| compound | system | functional | remark | result |
|---|---|---|---|---|
| amorphous In-Ga-Zn oxide (In:Ga:Zn = 2:1:2) | In atom (neighbours O at 2.10, 2.10, 2.15, 2.27, 2.34 and 2.34 Å; nearest metal Zn at 2.89 Å; 3.76 Å from the defect) at interstitial H (charge +1; as a hydroxyl; nearest metals Zn at 2.5 Å, Ga at 2.5 Å, Zn at 2.5 Å, In at 2.7 Å and In at 2.7 Å) | r²SCAN | such values missed their lab check, which had only other elements; a learned potential made the glass; includes a lasting rearrangement of the glass | quadrupole coupling C_Q of ¹¹⁵In -275 MHz; field-gradient asymmetry η 0.60 |
| amorphous phase of In-Ga-Zn-O with 10:1:1 cation stoichiometry | In atom (bonded to 5 O; 3.00 Å from the defect) at an O vacancy holding two H (charge +2; as one H on metal and a hydroxyl; the missing O was bonded to 3 In and 1 Ga; nearest metals Ga at 1.8 Å, In at 2.2 Å, In at 2.5 Å, In at 2.8 Å and In at 3.6 Å) | HSE06 on r2SCAN geometries | such values missed their lab check, which had only other elements; a learned potential made the glass; includes a lasting rearrangement of the glass | quadrupole coupling C_Q of ¹¹⁵In -256 MHz |
| a-InZnO (In:Zn = 1:1) | In atom (bonded to 5 O at 2.03 to 2.54 Å), defect-free, melt-quenched sample 5 | r2SCAN with semicore states | such values missed their lab check, which had only other elements; a learned potential made the glass | quadrupole coupling C_Q of ¹¹⁵In 380 MHz |
| amorphous In-Zn oxide (In:Zn = 5:1) | In atom (bonded to 5 O; to 6 O without the defect; 3.33 Å from the defect) at interstitial H (charge -1; as a hydroxyl; nearest metals In at 2.5 Å, In at 2.5 Å, In at 2.6 Å, In at 2.9 Å and In at 2.9 Å) | r²SCAN | such values missed their lab check, which had only other elements; a learned potential made the glass; the structure isn't a minimum in HSE06; it may ionize in a larger cell; metals trap two of the electrons, and in HSE06 such forms are almost never as stable as charge +1; includes a lasting rearrangement of the glass | quadrupole coupling C_Q of ¹¹⁵In 180 MHz; field-gradient asymmetry η 0.73 |
| amorphous phase of In-Ga-Zn-O with 1:3:6 cation stoichiometry | In atom (bonded to 5 O; 3.53 Å from the defect) at an O vacancy holding one H (charge +1; as H on metal; the missing O was bonded to 1 Ga and 3 Zn; nearest metals Ga at 1.7 Å, Zn at 2.0 Å, Zn at 2.1 Å, Zn at 2.6 Å and Zn at 3.4 Å) | r²SCAN | such values missed their lab check, which had only other elements; a learned potential made the glass; the sign means little, as η is near 1 | quadrupole coupling C_Q of ¹¹⁵In 140 MHz; field-gradient asymmetry η 0.94 |
| amorphous In-Zn oxide (In:Zn = 2:1) | In atom (bonded to 4 O at 2.03 to 2.14 Å), defect-free, quenched sample 5 | LAK on r2SCAN geometries | such values missed their lab check, which had only other elements; a learned potential made the glass; the sign means little, as η is near 1 | quadrupole coupling C_Q of ¹¹⁵In -377 MHz |
| amorphous In-Ga-Zn oxide (In:Ga:Zn = 1:3:2) | In atom (with a share of the trapped electrons; neighbours O at 2.12, 2.15, 2.21 and 2.23 Å; nearest metal In at 2.74 Å; 3.24 Å from the defect) at interstitial H (charge -1; as a hydroxyl; nearest metals Ga at 2.3 Å, Zn at 2.5 Å, Zn at 3.0 Å, In at 3.2 Å and Zn at 3.4 Å) | HSE06 on r2SCAN geometries | such values missed their lab check, which had only other elements; a learned potential made the glass; metals trap two of the electrons, and in HSE06 such forms are almost never as stable as charge +1; the sign means little, as η is near 1 | quadrupole coupling C_Q of ¹¹⁵In -121 MHz; field-gradient asymmetry η 0.90 |
| a-InGaO (In:Ga = 3:1) | In atom (bonded to 6 O at 2.13 to 2.35 Å), defect-free, melt-quenched sample 8 | r2SCAN with semicore states | such values missed their lab check, which had only other elements; a learned potential made the glass | quadrupole coupling C_Q of ¹¹⁵In 152 MHz |